isolated slab with 5 metal-atom layers built from bulk P21/c HfO₂ in the (-111) orientation, O → 2 F substitution, 2 per 44 Å² on each side | one-shot HSE06 on r2SCAN+rVV10 orbitals and geometries (remark: not checked against measurements; the k-mesh can miss a band edge) | mean ionization potential (IP) of the top and bottom surfaces 9.10 eV | depth of the conduction band minimum below the vacuum level, averaged over both faces 3.20 eV | calculated band gap (counting any surface states) 5.89 eV
free-standing (101) slab of polar orthorhombic (Pca21) ZrO₂ with 6 cation layers, P along [001], double-sided H₂O adsorption (3 per face) with 1 H⁺ removed at P+ and re-adsorbed at P−, all per 37 Å² cell | r2SCAN+rVV10 (remark: not checked against measurements; sensitive to the arrangement of H; the k-mesh can miss a band edge) | IE (positive polar face) 6.78 eV | ionization energy of the negative polar surface 5.53 eV | electron affinity χ of the positively poled surface 2.44 eV | EA (negative polar face) 1.19 eV | calculated band gap (counting any surface states) 4.33 eV